PbGeP2O8 [C2/c], indium incorporated on the germanium sublattice, site fraction 1/4 / HSE06 / calculated largest E_g near the Fermi energy: 5.323 eV / calculated highest occupied to lowest unoccupied eigenvalue gap: 0.189 eV / cell spin magnetic moment: 1 Bohr magnetons / highest spin moment of any atom: 0.143 Bohr magnetons